Simulation summary

Calculations on Fe5Co2Pd2Ni intermetallic (Amm2) (+2% [100] uniaxial strain, lateral dimensions fixed) with MACE-MPA-0 (machine-learned potential) yield a strain energy per atom of 3.224 meV atom⁻¹ and a uniaxial stress (+ tensile, − compressive) of 3.977 GPa.